DFT (r2SCAN) gives Ba5Rh14B10 [Fmmm] a bulk modulus B0 of 172 GPa.
r2SCAN+rVV10 predicts that Mg2HgCdS4 [I-42m] has a bulk modulus B0 of 61 GPa.